{"formula": "uncovered (111) face of aluminum", "case": "F atom (in F5W; bonded to W; F-W 1.90 Å) of the adsorbed product of the step WF6 → WF5* + F*, adsorption density 0.91 nm⁻²", "xc": "r2SCAN+rVV10", "remark": "the product may have lower forms", "height above the topmost non-hydrogen atom of the adsorbate-free surface [Å]": 3.9}